MS2 run on ordered Hf₀.₅Zr₀.₂₅Ti₀.₂₅Si (space group Pm) (remark: doubtful: it includes the strain energy of another functional's geometry) finished: ΔEf = -0.75 eV/atom
GAM run on TaW5Mo (space group Fmm2) finished: average DOS within approximately ±0.2 eV of the Fermi level = 0.395 states/eV per atom
LAK run on Rh₄TiMg₃ (space group P4/mmm), +2.4% [001] uniaxial strain finished: average DOS within approximately ±0.2 eV of the Fermi level = 0.346 states/eV per atom
LAK run on InSbS₃ (space group Cmc2₁) (remark: doubtful: it includes the strain energy of another functional's geometry) finished: ΔEf = -0.50 eV/atom
DFT-PBEsol run on As₃Te₂S₂ (space group C2/m) finished: volume = 24.7 A^3/atom
DFT-PBEsol run on Y4BiS3 (space group I4/mmm) finished: incompressibility = 85 GPa
DFT-r2SCAN run on NbMnSr₂O₆ (space group Fm-3m), initially in the Fm-3m phase finished: ΔEf = -3.00 eV/atom
rVV10 run on C₄H₈N₂O₂Se (space group P-1), (010) biaxial strain, ε = +0.5% finished: calculated band gap = 2.17 eV
MS-PBEl run on PdMnFe₂ (space group Fm-3m), pressurized to 5 GPa finished: magnetization M = 2.39 μB per atom
SCAN+rVV10 run on PtSc₆Se₂ (space group P-62m), at the lattice parameters of Sc₆PtTe₂ finished: calculated band gap = 0.00 eV
mBEEF run on ordered Cd₀.₅Zn₀.₅Se₀.₇₅Te₀.₂₅ (space group C2), under biaxial strain of +1% in the (001) plane, other dimensions fixed finished: hole eff. mass (directional harmonic avg.) = 0.267 m0
DFT-PBEsol run on Sr2LuBiO6 (space group C2/m), +0.8% biaxial strain in the (010) plane (remark: doubtful) finished: hole eff. mass (directional harmonic avg.) = 1.305 m0
DFT-PBEsol run on BiSr₂I (space group R-3m) finished: volume = 39.5 A^3/atom
DFT-r2SCAN run on InMg₆Ba₂ (space group P-3m1) finished: average DOS within approximately ±0.2 eV of the Fermi level = 0.555 states/eV per atom
rMS-RPBEl run on PtPd2Ga (space group P4/mmm) finished: calculated band gap = 0.00 eV
r²SCAN-L run on 6R-TaS2 (space group R3m), -3% biaxial strain in the (0001) plane finished: average DOS within approximately ±0.2 eV of the Fermi level = 0.553 states/eV per atom